KNbSe3 (space group R3m) by MACE-MPA-0 (machine-learned potential) → lowest optical phonon frequency at Γ (imaginary shown as negative) 33.49 cm⁻¹
niobium monoxide (NbO) (space group Pm-3m) by r2SCAN+rVV10 → Poisson's ratio (Voigt–Reuss–Hill average) 0.247, longitudinal wave velocity of the polycrystalline aggregate 8.122 km/s, polycrystalline transverse sound velocity 4.710 km/s, Debye temperature (elastic) 671.7 K [lab value: Debye temperature 657 K (ordered defect NaCl, calorimetric, extrapolated to 0 K)]